First-principles data

## NaO$_{6}$VW (P1)
r2SCAN results
stabilization energy due to electron self-trapping: 0.30 eV
electron polaron level below the CBM: 1.05 eV